Calculated properties

r2SCAN+rVV10 gives Sn$_2$TlBr$_5$ in Pna2$_1$ a net magnetization of 0.00 μB per atom.